At the GGA-PBE level, ordered MgS₀.₈Se₀.₂ (#160) shows an E_form of -1.4 eV atom⁻¹.
At the AM05 level, ThCu2Si2 (I4/mmm) (remark: doubtful: it includes the strain energy of another functional's geometry) shows an E_form of -0.6 eV atom⁻¹.